Calculated properties

AlTa2C (P63/mmc), interstitial F, energetically preferred site, F with 3 Al and 2 Ta neighbors, HF as the F source, H2 released / DFT (r2SCAN) (remark: not checked against measurements) / heat of solution without zero-point correction 0.45 eV / dissolution energy including zero-point vibrational energy 0.37 eV
gaseous BH2(OSiMe3), name: (trimethylsiloxy)borane / G0W0@ωB97X-D3(BJ)//ωB97X-D3(BJ) / ionization energy of occupied level 1, counted from the highest, degenerate levels grouped 10.8 eV / ionization energy of occupied level 2, counted from the highest, degenerate levels grouped 11.0 eV / ionization energy of occupied level 3, counted from the highest, degenerate levels grouped 11.5 eV / ionization energy of occupied level 4, counted from the highest, degenerate levels grouped 13.3 eV / ionization energy of occupied level 5, counted from the highest, degenerate levels grouped 13.8 eV / ionization energy of occupied level 6, counted from the highest, degenerate levels grouped 13.8 eV
GaAlSb2 (P-4m2), Br on Sb's site, an ordered alloy / r2SCAN+rVV10 with HSE06 band edges (remark: spin-orbit coupling matters here, and is left out; a charge may not be stable) / (+/2+) level relative to the valence band maximum 0.78 eV / (+/2+) level's depth below the conduction band minimum 0.31 eV / (0/+) level relative to the valence band maximum 0.84 eV / (0/+) level's depth below the conduction band minimum 0.25 eV
cubic BN, Ti incorporated on the B sublattice, charge 0, spin 1/2, about D2d symmetry, nucleus: B with 4 N at 1.52 to 1.58 Å, 2.62 Å from the atom with the most spin, mean of 8 alike / hybrid DFT (HSE06) (remark: in a test radical the isotropic part was over 25% off the all-electron value) / ¹¹B isotropic HFCC 11.9 MHz / ¹¹B anisotropic hyperfine constant b (A∥ = a + 2b) 1.40 MHz
amorphous Si-O-C network in which 9% of the atoms are C and none are H (model stoichiometry Si42C10O64), reaction Si-C + CH3OH → Si-OCH3 + H-C of one molecule with one Si-C bond, for a representative 1.93 Å bond between the Si under attack (bound to 2 O, 2 C) and the leaving-group C (bound to 4 Si, at 109°, 113° and 117° to the bond) / PBE0-D3(BJ) on r2SCAN+rVV10 geometries (remark: barely checked against measurements; the glass is a bond-switching model; probably about 0.2 eV too low, to judge by coupled cluster on molecules) / barrier height ΔE‡ relative to the infinitely separated molecule and glass 3.22 eV
amorphous Ga-Zn oxide (Ga:Zn = 1:5), Ga atom (bonded to 4 O; 3.21 Å from the defect) at interstitial H (charge +1; as a hydroxyl; nearest metals Zn at 2.4 Å, Zn at 2.5 Å, Zn at 2.5 Å, Zn at 2.6 Å and Zn at 2.8 Å) / HSE06 on r2SCAN geometries (remark: such values missed their lab check; a learned potential made the glass; includes a lasting rearrangement of the glass) / gallium-71 quadrupolar coupling C_Q -16.9 MHz
a-SiO2 with 4.1 OH/nm², etch step (*O)3Si(OH) + HF(g) + HF(g) → (*O)2SiF(OH) + *OH + HF(g) (HF breaking the Si-O back bond, with a second HF as the proton's relay), Si site, starting Si-O bonds (Å): 1.60, 1.63, 1.64, 1.64, cell 1.45 nm² / RPBE//r2SCAN+rVV10 (remark: r2SCAN+rVV10 missed its lab check on barriers; one patch of a glass that a learned potential made; one site of one small amorphous model; the surface is metastable, as it has a lower form) / E(TS) − E(adsorbed state) 1.34 eV
β-Ga2O3 (C2/m), Zn on Ga's site next to Zr on Ga's site, in its lowest form at each charge / DFT (r2SCAN) (remark: not checked against measurements) / relaxation volume ΔV_rel of the 0 charge state 12.0 Å^3 / slope of the defect formation energy versus biaxial strain in the (001) plane (tensile positive) for charge state 0 -182 meV/% / strain coefficient of the formation energy for uniaxial stress along [100], tension positive, charge state q = 0 -42 meV/%
tetragonal PbZr0.5Ti0.5O3(001) film (space group P4mm) between two short-circuited LaO-terminated LaNiO3(001) electrodes, 17 cation planes thick, ending in (Zr,Ti)O2, ordered alloy, cubic perovskite LaNiO3 strained to fit the film, abrupt single-domain model, at the interface that the polarization points away from / r2SCAN+rVV10 (remark: not checked against measurements; the electrode is strained by up to 5.1%) / areal number density of film Ti to electrode La contacts 12.6 per nm² / length of the shortest contact between titanium in the film and lanthanum in the electrode 3.49 Å / average Ti(film)–La(electrode) contact distance 3.49 Å
Al2Pt (Fm-3m), CaF2 prototype, biaxial strain εxx = εyy > 0 with σzz = 0, z normal to (100) / RPBE (remark: not checked against measurements; in r2SCAN an instability sets in before the peak) / biaxial σ_ideal (true stress, first peak) 19.9 GPa / nominal equibiaxial strain at the stress maximum 24 %
initially clean ZrN(100) after adsorption of 14.3 Cl atoms per nm², reaction Cl(g) → Cl(surface), in-plane supercell area: 0.84 nm2 / r2SCAN+rVV10 (remark: not checked against measurements; a rebuilt layer, which a real surface needn't reach; its electronic state is in doubt; the slab may be too thin; this coverage is unstable against its neighbours, or a lower structure was missed) / cumulative average reaction energy up to this coverage, starting from zero -3.78 eV
Ni2Si (Pnma), Li incorporated on the Ni sublattice, lowest-energy inequivalent site, rich limits bounded by the elemental phases or spontaneous vacancy formation, competing compounds not considered / DFT (r2SCAN) (remark: not checked against measurements) / Li impurity formation energy in the Ni-rich limit, referenced to bulk Li 0.36 eV / Li impurity formation energy in the Si-rich limit, referenced to bulk Li -0.43 eV